SiO₂(001) [P4₁2₁2] on Cu(100) [Fm3̄m] by r2SCAN+rVV10 (remark: this method missed its lab check) → electronic contribution to the film's out-of-plane dielectric constant 2.25
CaZrO₃(010) [Pnma] on Pt(100) [Fm3̄m] by r2SCAN+rVV10 (remark: this method missed its lab check) → electronic contribution to the film's out-of-plane dielectric constant 4.23
Mg(OH)₂(0001) [P3̄m1] on Rh(111) [Fm3̄m] by r2SCAN+rVV10 (remark: this method missed its lab check) → electronic contribution to the film's out-of-plane dielectric constant 2.55
HfO₂(110) [Fm3̄m] (distorted by relaxation) on Ag(110) [Fm3̄m] by r2SCAN+rVV10 (remark: this method missed its lab check) → electronic contribution to the film's out-of-plane dielectric constant 4.68
HfZrO₄(102) [P2₁] on Ti(0001) [P6₃/mmc], which rearranged by r2SCAN+rVV10 (remark: this method missed its lab check) → electronic contribution to the film's out-of-plane dielectric constant 4.87
SiO₂(100) [P4₁2₁2] on NiAl(110) [Pm3̄m] by r2SCAN+rVV10 (remark: this method missed its lab check) → electronic contribution to the film's out-of-plane dielectric constant 2.27
CaF₂(110) [Fm3̄m] on 1L-MoS₂ by r2SCAN+rVV10 (remark: this method missed its lab check) → electronic contribution to the film's out-of-plane dielectric constant 2.21
C2/c Ta2O5(100) on Fm-3m Ir(111) by r2SCAN+rVV10 (remark: this method missed its lab check) → electronic contribution to the film's out-of-plane dielectric constant 5.12
ZrO₂(001) [P4₂/nmc] on W(100) [Im3̄m] by r2SCAN+rVV10 (remark: this method missed its lab check) → electronic contribution to the film's out-of-plane dielectric constant 4.69
MgF₂(101) [P4₂/mnm] on Fe(110) [Im3̄m] by r2SCAN+rVV10 (remark: this method missed its lab check) → electronic contribution to the film's out-of-plane dielectric constant 1.98
AlF₃(112̄0) [R3̄c] on Ag(110) [Fm3̄m] by r2SCAN+rVV10 (remark: carriers leaked into the film; this method missed its lab check) → electronic contribution to the film's out-of-plane dielectric constant 2.00
LaOF(001) [P4/nmm] on Al(100) [Fm3̄m] by r2SCAN+rVV10 (remark: this method missed its lab check) → electronic contribution to the film's out-of-plane dielectric constant 3.15
ZrO₂(111) [Fm3̄m] (distorted by relaxation) on TaN(100) [Fm3̄m] by r2SCAN+rVV10 (remark: this method missed its lab check) → electronic contribution to the film's out-of-plane dielectric constant 5.24
HfO₂(110) [Fm3̄m] on Mo(110) [Im3̄m] by r2SCAN+rVV10 (remark: this method missed its lab check) → electronic contribution to the film's out-of-plane dielectric constant 4.93
Y₂SiO₅(201̄) [C2/c] on Nb(110) [Im3̄m] by r2SCAN+rVV10 (remark: this method missed its lab check) → electronic contribution to the film's out-of-plane dielectric constant 3.35
SrF₂(110) [Fm3̄m] on 1L-MoSe₂ by r2SCAN+rVV10 (remark: this method missed its lab check) → electronic contribution to the film's out-of-plane dielectric constant 2.18
CaF₂(111) [Fm3̄m] on Cu(111) [Fm3̄m] by r2SCAN+rVV10 (remark: this method missed its lab check) → electronic contribution to the film's out-of-plane dielectric constant 2.21
P63/mmc BN(0001) on Fm-3m HfN(100) by r2SCAN+rVV10 (remark: this method missed its lab check) → electronic contribution to the film's out-of-plane dielectric constant 2.73
LaOCl(001) [P4/nmm] on Mo₂N(001) [I4₁/amd] by r2SCAN+rVV10 (remark: carriers leaked into the film; this method missed its lab check) → electronic contribution to the film's out-of-plane dielectric constant 3.95
MgF₂(100) [P4₂/mnm] on Co(101̄1) [P6₃/mmc] by r2SCAN+rVV10 (remark: this method missed its lab check) → electronic contribution to the film's out-of-plane dielectric constant 1.96
HfSiO₄(100) [I4₁/amd] on TiAl(001) [P4/mmm] by r2SCAN+rVV10 (remark: this method missed its lab check) → electronic contribution to the film's out-of-plane dielectric constant 3.66
YScO₃(110) [Pnma] on Ru(101̄1) [P6₃/mmc] by r2SCAN+rVV10 (remark: this method missed its lab check) → electronic contribution to the film's out-of-plane dielectric constant 4.36
LaOBr(001) [P4/nmm] on NiAl(110) [Pm3̄m] by r2SCAN+rVV10 (remark: this method missed its lab check) → electronic contribution to the film's out-of-plane dielectric constant 4.27
Cmc21 Si2N2O(110) on Im-3m W(100) by r2SCAN+rVV10 (remark: this method missed its lab check) → electronic contribution to the film's out-of-plane dielectric constant 3.20
BaTiO₃(110) [P4mm] (distorted by relaxation) on 1L-MoS₂ by r2SCAN+rVV10 (remark: this method missed its lab check) → electronic contribution to the film's out-of-plane dielectric constant 5.59
P21 HfZrO4(10-2) on Fm-3m CoSi2(110) by r2SCAN+rVV10 (remark: this method missed its lab check) → electronic contribution to the film's out-of-plane dielectric constant 4.85
Pnma YF3(010) on Fm-3m TiC(100) by r2SCAN+rVV10 (remark: this method missed its lab check) → electronic contribution to the film's out-of-plane dielectric constant 2.59
LaOF(001) [P4/nmm] on Ru(101̄0) [P6₃/mmc] by r2SCAN+rVV10 (remark: this method missed its lab check) → electronic contribution to the film's out-of-plane dielectric constant 3.15
P63mc AlN(10-10) on P42/mnm IrO2(110) by r2SCAN+rVV10 (remark: this method missed its lab check) → electronic contribution to the film's out-of-plane dielectric constant 4.20
P21/c La2Si2O7(001) on P63/mmc Ru(10-10) by r2SCAN+rVV10 (remark: this method missed its lab check) → electronic contribution to the film's out-of-plane dielectric constant 3.27
R-3c LaAlO3(10-14), distorted by relaxation, on P42/mnm RuO2(100) by r2SCAN+rVV10 (remark: this method missed its lab check) → electronic contribution to the film's out-of-plane dielectric constant 4.42
Si₂CN₄(100) [Aea2] on NiAl(110) [Pm3̄m] by r2SCAN+rVV10 (remark: this method missed its lab check) → electronic contribution to the film's out-of-plane dielectric constant 2.89